Calculated properties

Within GGA-PBEsol, a (10-10)-oriented Pd6SnSb2 surface [P-62m, no. 189] (19.3 Å film) is found to have an E_surf of 1.2 J/m2.
Cu_As in CdAs2 [I4_122, no. 98] (1 in 16) was studied in r²SCAN, where its ΔE_sub equals 1.8 eV.
La8P3NS3 [R-3m, no. 166] was studied in r²SCAN+SOC, where its density of states within about 0.4 eV of the Fermi energy equals 0.601 states/eV per atom.
Within r²SCAN, SrFeOsO6 [P312, no. 149] (remark: doubtful: the cell isn't fully relaxed) is found to have a max. atomic spin moment m_s of 2.880 Bohr magnetons and an alloy formation enthalpy from the P-31m parent compounds SrOs2O6 and SrFe2O6 of -22.49 meV per atom.
Within HSE, Rh5Si2Ge [Pbam, no. 55] is found to have a theoretical E_gap of 0.0 eV.
Within r²SCAN, the (11-20) surface of Ca2MgS3 [P-3m1] (9.7 Å film) is found to have a valence band maximum below the vacuum level of 4.7 eV.
Within HSE, InGaBP3 [Cm, no. 8] is found to have a formation energy of -0.2 eV atom⁻¹.
Within evGW@r²SCAN, In4AlP3As2 [Imm2, no. 44] is found to have a theoretical E_gap of 1.5 eV.
Ni4Cu3Al7 [Amm2, no. 38] was studied in GGA-PBEsol, where its bulk modulus B equals 156 GPa.
a (010)-oriented MnRh6Al5 surface [Cmmm, no. 65] (6.3 Å film) was studied in GGA-PBEsol, where its net spin moment equals 0.4 μ_B/atom.
Co_Si in xifengite (Fe5Si3) (1 in 12) was studied in r²SCAN (remark: doubtful: the cells may differ in a second way, such as a distortion that only some of them made, so their differences needn't come from the stated change), where its density of states within about 0.4 eV of the Fermi energy equals 0.591 states/eV per atom, its spin polarisation near the Fermi level equals -53.88 % and its max. atomic spin moment m_s equals 2.874 Bohr magnetons.
Rb2MnHgCl6 [Fm-3m, no. 225] was studied in HISS (remark: not the ground state), where its theoretical E_gap equals 2.2 eV.
Within r²SCAN, Cd substituting for Al in Sr2CaPt7Al2 [R-3m] (12.5% Cd) is found to have a density of states within about 0.4 eV of the Fermi energy of 0.392 states/eV per atom.
Within HISS, Ba2Au6Tl3In3 [Pm, no. 6] is found to have an atomic volume of 25 Å³ per atom.
PtCu3 [Pm-3m] was studied in GGA-PBEsol, where its density of states within about 0.4 eV of the Fermi energy equals 0.502 states/eV per atom.
Within HSE, B4P2AsSb [Cm, no. 8] is found to have a formation energy of -0.1 eV atom⁻¹.